Compound  Symmetry  System  Theory  Remark  Result  experiment
Dy$_2$ZnS$_4$  Pnma, #62  -  HSE  4f levels left out  calculated direct gap E$_g$^dir 3.28 eV; bandgap calculated with spin–orbit coupling (SOC) 3.24 eV  Dy2ZnS4 (orthorhombic): band gap 3.1 eV
Co2Ir  Cm  (111) surface  r²SCAN  -  specific surface energy 2.32 J m-2  -